Within PBEsol on HSE06 geometries, interstitial H in zinc-blende InP [F-43m] (charge 0, spin 1/2, about C3v symmetry, nucleus: In with 4 P at 2.54 to 2.57 Å and 1 H at 2.77 Å, 4.22 Å from the atom with the most spin, mean of 3 alike) (remark: this charge is never the stable one; the isotropic part lacks core polarization) is found to have a ¹¹⁵In isotropic hyperfine constant of 198 MHz and a ¹¹⁵In anisotropic HF coupling A<sub>aniso</sub> (A∥ = A<sub>iso</sub> + 2A_aniso) of 4.56 MHz.

Within DFT-HSE06, carbon on the oxygen site with added hydrogen near the interface of a-HfO<sub>2</sub> on a-In<sub>3</sub>GaZn<sub>2</sub>O<sub>8</sub> (6.4 Å into the amorphous In3GaZn2O8 from interface 2) (remark: one site in one model; the passivant doesn't stay bonded at the defect) is found to have a total spin magnetisation in charge state +5 of 0.00 μB.

Within HISS, a substitutional C impurity at the O site in sapphire (Al<sub>2</sub>O<sub>3</sub>) (net spin 0 μB at charge +6 and 1 μB at charge +5, in a metastable form at charge +6) (remark: it has rearranged away from the named sites; one charge is never the lowest (negative U); the same atoms are lower as another defect; an unsure charge correction; this method missed its lab check) is found to have a transition level (6+/5+) above E<sub>v</sub> of 1.64 eV and a transition level (6+/5+) below E<sub>c</sub> of 7.80 eV.

Within PBEsol on r2SCAN geometries, Rh diffusion via vacancies in Si1 Ti1 [Pnma] (on Ti's site, paired with a vacancy of Ti, axes b < c < a) (remark: the same calculation in r2SCAN missed its lab check) is found to have an E<sub>a</sub> for diffusion at constant c<sub>v</sub> of 2.82 eV.

Within rev-vdW-DF2, Al(N(CH3)2)3 adsorbed on Al-terminated RuAl(100) precovered with 1.9 Me-amd per nm² (1.61 nm² cell, Me-amd: N,N'-dimethylacetamidinate) is found to have a Bader charge on the adsorbate (net) of -0.53 e, an adsorption-induced work function shift Δφ of 0.08 eV and a highest adsorbate normal-mode frequency (harmonic approximation) of 3074 cm-1.

Within r2SCAN+rVV10, a cluster of 3 Sn atoms on bare CoSi<sub>2</sub>(111) ending in Si-Co-Si (unreacted with the surface) (remark: this method missed its lab check) is found to have an energy of the heaped or upright form relative to the flat-lying form of 1.60 eV.

An F atom (in a molecule with no bond to the surface; bonded to H; accepting 2 H bonds from O, donating an H bond to O) of intact adsorbed HF on amorphous InGaZnO4 with 6.9 OH per nm² (coverage 0.86 per nm²) was studied in PBEsol ΔSCF on r2SCAN+rVV10 geometries (remark: its lab check passed, but had no case like this; one small patch, and a learned potential made the glass; the surface is metastable, as it has a lower form; at best metastable, as a reacted form is lower; a bond of the surface opens), where its F 1s BE (vs. E<sub>vac</sub> of the adsorbate-free surface, one-point calibration to experiment) equals 689.43 eV.

Al_ad on free-standing ML β-As was studied in rev-vdW-DF2 (remark: such values missed their lab check), where its donor level (+/0) above E<sub>v</sub> equals 0.60 eV, its donor level (+/0) below E<sub>c</sub> equals 0.96 eV, its ε(+1/0) − E<sub>vac</sub> equals -4.89 eV, its acceptor level (0/-) above E<sub>v</sub> equals 1.37 eV, its acceptor level (0/-) below E<sub>c</sub> equals 0.19 eV and its ε(0/-1) − E<sub>vac</sub> equals -4.12 eV.